Computed values

Within HSE06, B$_2$CRh$_2$Y(100) surface in I4/mmm (7.5 Å slab) (remark: doubtful: it includes the strain energy of another functional's geometry) is found to have a surface energy of 1.98 J/m². Within rMS-RPBEl, AsMo(11$\bar{2}$0) surface in P$\bar{6}$m2 (10.0 Å slab) (remark: doubtful: it includes the strain energy of another functional's geometry) is found to have a surface energy of 1.89 J/m². Within BEEF-vdW, the (101) surface of Zr4AuGa in P4/mcc (8.4 Å film) (remark: doubtful: it includes the strain energy of another functional's geometry) is found to have a surface energy of 1.57 J/m². Within PBEsol, MoTa$_5$(100) surface in C2/m (9.8 Å slab) is found to have a surface energy of 2.90 J/m². MoNTa(110) surface in P4/nmm (8.7 Å slab) was studied in SevenNet-l3i5 (machine-learned potential), where its surface energy equals 2.26 J/m². AsRu$_6$Ti$_5$(001) surface in Immm (12.9 Å slab) was studied in MACE-MPA-0 (machine-learned potential), where its surface energy equals 2.37 J/m². The (11-20) surface of SrGa5 in P6/mmm (4.6 Å film) was studied in HSE06 (remark: doubtful: it includes the strain energy of another functional's geometry), where its surface energy equals 0.59 J/m². AgGe$_2$Hf(100) surface in P4/nmm (3.8 Å slab) was studied in r2SCAN+SOC (remark: doubtful: it includes the strain energy of another functional's geometry), where its surface energy equals 1.32 J/m². The (11-20) surface of RbScTe2 in R-3m (4.3 Å film) was studied in r2SCAN+D3(BJ)-ATM, where its surface energy equals 0.32 J/m². Within r²SCAN, AgCuIn$_2$Te$_4$(100) surface in I$\bar{4}$2m (12.6 Å slab) is found to have a surface energy of 0.68 J/m². Within LDA, the (100) surface of MoSi2-type Au2Al in I4/mmm (8.3 Å film) (remark: doubtful: it includes the strain energy of another functional's geometry) is found to have a surface energy of 1.49 J/m². GaMgNbOs(110) surface in F$\bar{4}$3m (11.0 Å slab) was studied in MS1 (remark: doubtful: it includes the strain energy of another functional's geometry), where its surface energy equals 2.04 J/m². AgCaGa$_4$(110) surface in C2/m (15.3 Å slab) was studied in TM (remark: doubtful: it includes the strain energy of another functional's geometry), where its surface energy equals 0.88 J/m². The (001) surface of Ba2AuO4 in I4/mmm (12.9 Å film) was studied in MACE-MPA-0 (machine-learned potential), where its surface energy equals 0.47 J/m². NaO$_2$S(001) surface in P2/c (5.8 Å slab) was studied in PBEsol, where its surface energy equals 0.17 J/m². Au$_4$MgTi(010) surface in Cmmm (17.2 Å slab) was studied in WC (remark: doubtful: it includes the strain energy of another functional's geometry), where its surface energy equals 1.72 J/m².